First-principles data

Calculations on the dissociation of adsorbed Si3H8 into adsorbed SiH3SiH2SiH2 and H on the Cl-covered, Si-terminated NbSi2(10-12) surface (9.1 Cl nm⁻²) (surface cell area 1.53 nm²) with optB88-vdW//rev-vdW-DF2 (remark: the same calculation in rev-vdW-DF2 missed its lab check on clean surfaces' barriers; the surface itself rearranges; the layer rearranges into a lower form than its reference; the layer rearranges into a higher form than its reference, and a lower one may exist; the layer has a lower arrangement that the search missed; the search may have missed a lower arrangement of the layer; may include a further rebuilding of the surface; the barrier may be far too high, as the top wasn't joined to the reactant; getting through the layer probably has a higher barrier; no saddle, as the path falls straight to the products; further bonds break past the saddle) yield a highest energy on the proposed pathway, referenced to products adsorbed on separate slabs of 1.64 eV.